{"compound": "Ru(C6H6)(chd) adsorbed on Ru(10-15) precovered with 5.9 CO per nm²", "system": "1.69 nm² cell, chd: 1,3-cyclohexadiene", "method": "RPBE//rev-vdW-DF2", "remark": "the same calculation in rev-vdW-DF2 missed its lab check on clean surfaces; an adsorbate's ring lies on the surface, and has nearly left its metal; an adsorbed state may be short-lived", "change in adsorption energy from the clean surface (positive if weaker) [eV]": 0.96}
{"compound": "N2H4 adsorbed on Mo(110) precovered with 2.9 (CH3)3CN per nm²", "system": "1.75 nm² cell", "method": "rev-vdW-DF2", "remark": "this method missed its lab check on clean surfaces; the clean surface's cell may differ in width", "change in adsorption energy from the clean surface (positive if weaker) [eV]": 0.59}